Simulation summary

formula	space group	functional	position of the reflectivity dip [nm]	minimum reflectance of the dip [%]
Sc4Ni2Cu	R-3m	r²SCAN	550	38
Sr6Au5Sb	Immm	r²SCAN	430	27